Computed values

formula & space group & case & theory & result \\
\hline
NaLiBe2As2 & P-3m1 & (11-20) surface, 3.8 Å film & TASK & electron affinity χ 1.14 eV \\
PtPd3La6Ge4 & #5 & - & r2SCAN & average distance between Pd and its 5 nearest neighbours 2.749 Å; average distance between Pt and its 5 nearest neighbours 2.744 Å \\